First-principles data

Within HSE06 on r²SCAN geometries, the recoil ejection of H from the surface of clean Si(100)-p(2×2) (buckled dimers) + 5.1 HF/nm² (outward normal impulse on an outermost hydrogen atom bound to 1 surface silicon atom, 1.18 nm² simulation cell at 0 K) (remark: the same calculation in r2SCAN missed its lab check on differences between elements' cohesive energies) is found to have an energy cost of removing a neutral hydrogen atom with all atomic positions fixed of 3.49 eV.